DFT results

one hydrogen atom introduced into the amorphous Ta$_{2}$N structure, one structural model, bottleneck (highest saddle) of the easiest percolating pathway, distances to Ta: 1.82, 1.83, 1.87 Å, zero-point energy neglected
functional: RPBE on rescaled r2SCAN geometries
remark: not checked against measurements; for H in metallic glasses such barriers are mostly above the measured ones; a learned potential made the glass
permeation activation energy (per atom, referenced to gas-phase H$_{2}$): 0.39 eV
activation energy for diffusion Q$_{d}$: 0.88 eV